We ran r2SCAN on Cu incorporated on the Fe sublattice (CuFe) in Ir4Fe [#12] (1 out of 6) and found that its substitution energy E_sub is 0.64 eV. We ran PBEsol on Ca8BiSbTe4Br2 [C222] and found that its average volume per atom is 30.8 A^3/atom.